Computed values

Ca23ZnSn4O32 in Cmmm | r²SCANh | volume: 14.2 Å³ per atom
SbN in Fm-3m, no spin | r²SCAN | volume: 15.2 Å³ per atom